Simulation summary

Formula, System, Functional, Remark, Result
interstitial H near the interface of Al2SiO5 on GaN(0001), "1.8 Å into the amorphous Al2SiO5 from interface 1, the Ga face, (0001), of GaN against Al2SiO5, bonded to 1 O at charge +1, bonded to 1 Si at charge -1, Fermi level at the VBM of GaN, against H2 molecules", HSE, one site in one model; includes a wider rearrangement of the stack; not converged with the cell's size; not checked against measurements, "formation energy, charge state -1 3.09 eV"
Ti(CH3) adsorbed on Si/Ti-terminated C54-TiSi2(131) (axes a < b < c), -, RPBE//rev-vdW-DF2, the same calculation in rev-vdW-DF2 missed its lab check, "reaction energy of formation from solid titanium, gaseous CH4 and gaseous H2 0.35 eV"
ZrBr2* on Al-terminated D0₂₃ (tI16) ZrAl3(110), -, RPBE//rev-vdW-DF2, the same calculation in rev-vdW-DF2 missed its lab check, "reaction energy of formation from solid zirconium, gaseous HBr and gaseous H2 -3.68 eV"
ScBr2 on (010)-oriented ScSi with a mixed Sc/Si terminating layer (crystal axes chosen so that c < a < b), -, rev-vdW-DF2, this method missed its lab check, "reaction energy of formation from solid scandium, gaseous HBr and gaseous H2 -5.18 eV"
Rh(CH2CHCH2)(CO) adsorbed on Si-terminated MnP-type RhSi(011) (axes b < a < c) precovered with 6.3 Cl per nm², surface cell area 1.58 nm², r²SCAN+rVV10//rev-vdW-DF2, the same calculation in rev-vdW-DF2 missed its lab check on clean surfaces, "ΔE_form (ref. Rh(s), CH4(g), H2O(g), H2(g)) 3.99 eV"
HCO(ad) on a Rh(111) slab preloaded with 1.3 acac ligands per nm², "1.57 nm² cell, acac: acetylacetonate", optB88-vdW//rev-vdW-DF2, the same calculation in rev-vdW-DF2 missed its lab check on clean surfaces, "reaction energy to form it from the gases CH4, H2O and H2 1.13 eV"
CH2N(CH2)CH2CH2N adsorbed on the Co/Si-terminated CoSi2(110) surface, -, optB88-vdW//rev-vdW-DF2, the same calculation in rev-vdW-DF2 missed its lab check, "reaction energy to form it from the gases CH4, NH3 and H2 3.20 eV"
a-Al2O3/a-Si3N4 interface with a nearby nitrogen vacancy, "a-Si3N4, 4.1 Å from interface 2, 2-Si-bonded site, EF at a-Si3N4 VBM, chemical potential from the N2 molecule", HSE, one site in one model; its rebonding leaves an atom further out short of a bond; not checked against measurements, "formation energy, charge state +2 -0.36 eV"
H adatom on Ir(211) precovered with 3.7 B atoms per nm², surface cell area 1.09 nm², rev-vdW-DF2, this method missed its lab check on clean surfaces, formation energy referenced to gas-phase H2 -0.71 eV; coverage-induced change in adsorption energy from the clean surface (positive if weaker) 0.06 eV
Si vacancy near the interface of HfO2/SiO2 on Si0.5Ge0.5(001) pseudomorphically strained to Si, "7.4 Å into the Si0.5Ge0.5 from interface 1, the upper (001) face of Si0.5Ge0.5 against SiO2, at a site bonded to 4 Si, Fermi level at the VBM of Si0.5Ge0.5, against Si", HISS, one site in one model; a nearby site is lower; a lower state of another sort isn't counted; not converged with the cell's size; not checked against measurements, "formation energy, charge state -1 4.78 eV"
a-In-Zn-O (In:Zn = 5:1) containing an O_i defect, "mean over 3 sites with 3 In around the defect's anion, Fermi level at the conduction band minimum, against ½O2", HSE, "a learned potential made the glass; not checked against measurements, and a related check on crystals missed", formation energy of the defect in the -2 charge state -0.41 eV
near-interfacial O_i defect in an a-HfO2/a-InGaZnO4 stack, "3.2 Å into the amorphous HfO2 from interface 2, bonded to 1 Hf + 1 O at charge +2, bonded to 1 Ga + 2 In + 1 Zn at charge -2, Fermi level at the VBM of amorphous InGaZnO4, against O2 molecules", HSE, one site in one model; the defect moves or rebonds away from this site; its depth differs with its charge; not checked against measurements, "formation energy, charge state -1 3.51 eV"
Ga substituting for Al near the interface of Al2O3 on Al0.25Ga0.75N(0001), "3.1 Å into the amorphous Al2O3 from interface 2, the N face, (000-1), of Al0.25Ga0.75N against Al2O3, at a site bonded to 4 O, Fermi level at the VBM of Al0.25Ga0.75N, against α-Ga and fcc Al", HSE, one site in one model; a hybrid's energy for a metal is a doubtful reference; not checked against measurements, "formation energy, charge state 0 3.15 eV"
V_O defect in the vicinity of the interface between Al2O3 and the As-terminated (001) surface of In0.5Ga0.5As, "5.2 Å into the amorphous Al2O3 from interface 1, the upper As-terminated (001) face of In0.5Ga0.5As against Al2O3, at a site bonded to 3 Al, Fermi level at the VBM of In0.5Ga0.5As, against O2 molecules", HSE, one site in one model; not converged with the cell's size; a lower structure may be missing; not checked against measurements, "formation energy, charge state +2 4.59 eV"
Hf(NH2)Cp2Cl adsorbed on Hf/N-terminated HfN(100), -, rev-vdW-DF2, this method missed its lab check, "formation energy referenced to solid Hf and gas-phase CH4, HCl, NH3 and H2 4.75 eV"
O vacancy close to the Ge(001)/HfO2 interface, "3.4 Å into the amorphous HfO2 from interface 1, the upper (001) face of Ge against HfO2, at a site bonded to 3 Hf, Fermi level at the VBM of Ge, against O2 molecules", r²SCAN, one site in one model; includes a wider rearrangement of the stack; the defect moves or rebonds away from this site; not checked against measurements, "formation energy, charge state 0 2.99 eV"
interstitial H near the interface of amorphous La2O3 on amorphous SiO2, "3.5 Å into the amorphous SiO2 from interface 2, bonded to 1 O at charge +1, bonded to 1 Si at charge -1, Fermi level at the VBM of amorphous La2O3, against H2 molecules", HISS, one site in one model; not converged with the cell's size; its depth differs with its charge; not checked against measurements, "formation energy, charge state +1 -3.44 eV; formation energy, charge state -1 3.86 eV"
Al(CH3)2 adsorbed on Al/Ni-terminated NiAl(110) precovered with 7.5 CH3 per nm², 0.94 nm² cell, r²SCAN+rVV10//rev-vdW-DF2, "the same calculation in rev-vdW-DF2 missed its lab check on clean surfaces; the layer rearranges into a higher form than its reference, and a lower one may exist; an adsorbed state may be short-lived; the layer has a lower arrangement that the search missed", "reaction energy of formation from solid aluminum, gaseous CH4 and gaseous H2 1.12 eV; coverage-induced change in adsorption energy from the clean surface (positive if weaker) 0.95 eV"
O interstitial in amorphous In-Ga-Zn-O (In:Ga:Zn = 4:2:3), "at a site where it rests at charge 0 as a peroxide ion, with O bonded to In at 2.14 Å, In at 2.25 Å, In at 2.34 Å, and O bonded to In at 2.15 Å, Fermi level at the conduction band minimum, against ½O2", r²SCAN, "a learned potential made the glass; not checked against measurements, and a related check on crystals missed; one site in one model; includes a lasting rearrangement of the glass", formation energy of the defect in the -2 charge state -0.12 eV
HCO adsorbed on Mo(110) precovered with 10.7 CO per nm², 1.12 nm² cell, rev-vdW-DF2, this method missed its lab check on clean surfaces, "reaction energy to form it from the gases CH4, H2O and H2 1.16 eV; coverage-induced change in adsorption energy from the clean surface (positive if weaker) 0.97 eV"
AlH(CH3) adsorbed on Al/Rh-terminated RhAl(110) precovered with 15.8 Rh per nm², 1.01 nm² cell, RPBE//rev-vdW-DF2, the same calculation in rev-vdW-DF2 missed its lab check on clean surfaces; a bond is so stretched that an adsorbate may be little more than its pieces; a pose with a barely broken bond is lower; an adsorbed state may be short-lived, reaction energy for formation from Al(s) and CH4(g) -1.34 eV; coverage-induced change in adsorption energy from the clean surface (positive if weaker) -0.39 eV
CCHCHCCHC adsorbed on the Al/Ru-terminated RuAl(110) surface, -, r²SCAN+rVV10//rev-vdW-DF2, the same calculation in rev-vdW-DF2 missed its lab check; the slab's lower magnetic state isn't used, "formation energy (reference species: CH4(g), H2(g)) 7.19 eV"
La on Si's site near the interface of SiO2 on Si(001) (model 3), "2.0 Å into the amorphous SiO2 from interface 2, at a site bonded to 4 O, Fermi level at the VBM of Si, against double hcp La and Si", HISS, one site in one model; a hybrid's energy for a metal is a doubtful reference; not checked against measurements, "formation energy, charge state -1 0.97 eV"
Cu(hfac) adsorbed on Al/Cu-terminated η2-CuAl(001) (axes b < c < a), hfac: hexafluoroacetylacetonate, rev-vdW-DF2, this method missed its lab check, "formation energy referenced to solid Cu and gas-phase H2O, CH4, HF and H2 7.13 eV"
surface-bound CN on aluminum-terminated Ni2Al3(10-11), -, RPBE//rev-vdW-DF2, the same calculation in rev-vdW-DF2 missed its lab check, "reaction energy to form it from the gases CH4, NH3 and H2 2.33 eV"
Ni(CO) on the Ni-terminated (100) surface of δ-Ni2Si (axes b < a < c) bearing 15.3 Si atoms per nm², surface cell area 1.05 nm², rev-vdW-DF2, this method missed its lab check on clean surfaces, "ΔE_form (ref. Ni(s), CH4(g), H2O(g), H2(g)) 0.95 eV; coverage-induced change in adsorption energy from the clean surface (positive if weaker) 0.02 eV"
V_O defect in the vicinity of the interface between Al2O3 and the In-terminated (001) surface of InAs, "1.1 Å into the amorphous Al2O3 from interface 2, the lower cation-terminated (001) face of InAs against Al2O3, at a site bonded to 2 Al + 1 In, Fermi level at the VBM of InAs, against O2 molecules", HISS, one site in one model; not converged with the cell's size; not checked against measurements, "formation energy, charge state +1 4.36 eV"
gallium vacancy near the interface of SiO2 with the two polar faces of Al0.25Ga0.75N, "3.2 Å into the Al0.25Ga0.75N from interface 1, the metal face, (0001), of Al0.25Ga0.75N against SiO2, at a site bonded to 4 N, Fermi level at the VBM of Al0.25Ga0.75N, against α-Ga", r²SCAN, one site in one model; not checked against measurements, "formation energy, charge state 0 7.34 eV; formation energy, charge state -1 8.43 eV; formation energy, charge state -2 10.05 eV"
Ru(chd) adsorbed on Ru/Si-terminated CsCl-type RuSi(110) precovered with 14.4 Si per nm², "0.97 nm² cell, chd: 1,3-cyclohexadiene", rev-vdW-DF2, this method missed its lab check on clean surfaces; the surface itself rearranges, "reaction energy of formation from solid ruthenium, gaseous CH4 and gaseous H2 4.69 eV; coverage-induced change in adsorption energy from the clean surface (positive if weaker) -1.15 eV"
F_O in amorphous In-Ga-Zn-O (In:Ga:Zn = 1:1:2), "on a threefold O site with Ga (1.84, 1.88 Å) and Zn (1.97 Å) neighbors in the defect-free host, Fermi energy at the conduction band edge, with respect to ½F2 and ½O2", DD-PBE0, a learned potential made the glass; not checked against measurements; one site in one model; includes a lasting rearrangement of the glass, formation energy of the defect in the +1 charge state -0.34 eV
"adsorbed SiH3 on tetragonal MoSi2(112) (Si termination, 9.7 F/nm² preadsorbed)", surface cell area 1.24 nm², r²SCAN+rVV10//rev-vdW-DF2, the same calculation in rev-vdW-DF2 missed its lab check on clean surfaces; the surface itself rearranges; may include a further rebuilding of the surface, "formation energy (reference species: SiH4(g), H2(g)) -0.19 eV; coverage-induced change in adsorption energy from the clean surface (positive if weaker) 0.66 eV"
Al(dmap)(CH3) adsorbed on Al/Cu-terminated θ-CuAl2(101), dmap: 1-dimethylamino-2-propoxide, r²SCAN+rVV10//rev-vdW-DF2, the same calculation in rev-vdW-DF2 missed its lab check, "formation energy referenced to solid Al and gas-phase CH4, H2O, NH3 and H2 2.33 eV"